With LAK on r2SCAN geometries, we obtain for an O atom (bonded to 2 In and 1 Ga at 1.85 to 2.14 Å) in low-density a-InGaZnO₄ model with ρ = 4.75 g·cm⁻³ (quenched structure 5, no defects) (remark: such values missed their lab check; a learned potential made the glass) a ¹⁷O quadrupolar coupling constant C_Q of 2.91 MHz.